{"compound": "TiN(100) (clean surface)", "system": "WCl5 adsorbed on a full inhibitor layer of butanethiol (bound by BuSH → C4H9S* + ½ H2; 5.6 per nm²), lateral cell area: 1.78 nm²", "method": "transition-state theory on rev-vdW-DF2//r2SCAN+rVV10", "remark": "not checked against measurements; the reference layer relaxed to a lower form; with estimated vibrations", "log10 of the rate constant of molecular desorption in s⁻¹ (250 °C)": 12.9}
{"compound": "clean Ru(0001)", "system": "tetrakis(dimethylamido)hafnium adsorbed on a full inhibitor layer of acetylacetone (enol) (bound by Hacac → C5H7O2* + ½ H2; 2.5 per nm²), 1.57 nm² supercell, gas pressure 10 Pa", "method": "transition-state theory on optB88-vdW//r2SCAN+rVV10", "remark": "not checked against measurements; with estimated vibrations", "log10 of the equilibrium fractional coverage by the intact molecule, ignoring reactions (250 °C)": -4.9}
{"compound": "hydroxylated (-111) face of monoclinic-phase HfO2 bearing 2.3 terminal and 2.3 bridging OH groups per square nanometer", "system": "F atom (bonded to Cl) of intact adsorbed ClF3, coverage 0.76 × 10¹⁴ cm⁻²", "method": "r2SCAN on r2SCAN+rVV10 geometries", "remark": "partly dissociated, with a bond stretched by over 18%; at best metastable, as a reacted form is lower; less sure, as electrons probably drifted into a level that the hole pulls down", "Bader charge of F (with the core hole, counting its charge) [e]": 0.08, "adsorbate's gain of Bader electrons with the core hole (which overstates the charge transfer)": 0.45}
{"compound": "gas-phase dissociative electron attachment e⁻ + ZrCpCl → ZrCp + Cl⁻", "method": "B2GP-PLYP-D3(BJ)//ωB97X-D3(BJ)", "remark": "not checked against measurements; a ground state's spin is unsure", "thermochemical threshold energy at 0 K [eV]": 2.24}